Calculated properties

1. α-cristobalite SiO2(101) slab bearing 4.9 single silanols (≡Si-OH) per square nanometer of surface, band of the O-H stretch of weakly hydrogen-bonded OH bonded to Si (one mode per cell) at the reacting site before the step Zn-O-H* + Hf(NMe2)4 → Zn-O-Hf(NMe2)3* + HNMe2 (earlier: ZnMe2 binds at O-H and loses Me as CH4, then H2O replaces the grafted group's Me with OH, releasing CH4), 1.6 nm² cell: rev-vdW-DF2 (remark: not checked against measurements) infrared intensity (per cell, field normal to the surface) 17 km/mol